* ordered Sr2Si0.5Ge0.5O4 (space group Pc): DFT-LDA (remark: doubtful: it includes the strain energy of another functional's geometry) energy of mixing from Sr2SiO4 and Sr2GeO4 in the P21/c structure 5.483 meV/atom